PBEsol ΔSCF on r²SCAN+rVV10 geometries run on CH3-terminated α-cristobalite SiO2(101) (4.9 Si-CH3/nm²), surface C atom (bonded to 3 H, and to N of the adsorbate; 1.9 Å above the adsorbate-free surface's top heavy atom) beside reacted N2O (turned into CH3N2O (with CH3 from the slab, on Si)), θ = 0.61 nm⁻² (remark: its lab check passed, but had no case like this; other products may be lower) finished: binding energy Eb of the carbon 1s level with respect to the vacuum level of the surface without adsorbates (calibrated to one measured line) = 291.18 eV